DFT results

compound, space group, system, method, result
CsAc(HF2)2F2, C2/c, -, r²SCAN shifted to the HSE06 gap, refractive index at 589 nm (nearly perpendicular to the bc plane) 1.49; refractive index at 589 nm (along b) 1.52; refractive index at 589 nm (at 7° from c) 1.53
SrLa2SnN, P4/mmm, -, r²SCAN+rVV10, states at Fermi level with spin-orbit coupling 0.44 per eV per atom
Ca2CuGe3, P6/mmm, -, r2SCAN, resistivity times mean free path along worst axis 40.3 ×10⁻¹⁶ Ω m²
TaPt3Cu, C2/c, -, r2SCAN, volume 15.0 Å³/atom
Fe6AlGe, P4/mmm, -, r2SCAN, colour CIELAB (L*) 78; colour CIELAB (a*) 2; colour CIELAB (b*) 2; colour CIELAB (C*) 3
Ag2InGaTe2Se2, C2, -, r²SCAN+rVV10, elastic constant (C44) 19.1 GPa; elastic constant (C55) 9.8 GPa; elastic constant (C66) 18.0 GPa; elastic constant (C15) 1.5 GPa; elastic constant (C25) 1.3 GPa; elastic constant (C35) 1.3 GPa
ScZr4Ru, C2/m, -, r2SCAN, reflectance (450 nm) 57 %; reflectance (550 nm) 53 %; reflectance (633 nm) 58 %; reflectance (650 nm) 58 %
Y2Ni2Ag, P4/mbm, -, r2SCAN, shear modulus 31.2 GPa; Young's modulus 83.6 GPa; Poisson ratio 0.34; density 6.96 g/cm³; hydrostatic bulk modulus 86.4 GPa; universal anisotropy index 0.23
Zr3Ni3As4, I-43d, -, HSE06, calculated band gap 1.10 eV
V8Mn, I4/mmm, -, r2SCAN, magnetic moment 0.12 μB/atom
Eu2Ge, Pnma, 151Eu Mössbauer spectroscopy, r2SCAN, mean isomer shift against EuF3 -7.3 mm/s
Cs4Th2(P2S6)3, P-1, -, r²SCAN+rVV10, hole mass (along b) 1.2 m_e; hole mass (at 21° from [111]) 27 m_e
La2PdSi3, Fmmm, -, r2SCAN, "electrons per atom (filled shells, Si 3p) 2.9; band centre from the Fermi level (filled shells, Si 3p) -3.05 eV"
Cu5Zn7Ga, Imm2, -, r2SCAN, resistivity times mean free path along worst axis 21.7 ×10⁻¹⁶ Ω m²
C15H14O2, P-1, -, HSE06, calculated band gap 3.89 eV
CsCrGeTe3, P21/m, -, r²SCAN+rVV10, "electrons per atom (filled shells, Cs 5p) 6.0; band centre from the valence band top (filled shells, Cs 5p) -9.37 eV; electrons per atom (filled shells, Cr 3d) 4.8; band centre from the valence band top (filled shells, Cr 3d) -2.16 eV; electrons per atom (filled shells, Ge 4s) 1.7; band centre from the valence band top (filled shells, Ge 4s) -7.92 eV"